| crystal | symmetry | functional | remark | C11 [GPa] | C12 [GPa] | C13 [GPa] | C33 [GPa] | C44 [GPa] |
|---|---|---|---|---|---|---|---|---|
| tetragonal BaMgO$_2$ | P4/nmm | rigid-ion Morse (force field) | doubtful: the cell is unstable against strain in DFT | 119.3 | 133.8 | 30.09 | 163.4 | 25.26 |